{"compound": "Cu2HgSiSe4", "space_group": "I-42m", "method": "r2SCAN", "calculated minimum direct energy gap [eV]": 0.23}
{"compound": "TiCdDy6O12", "space_group": "Cm", "method": "HSE06", "remark": "4f levels left out", "calculated electronic band gap [eV]": 4.82}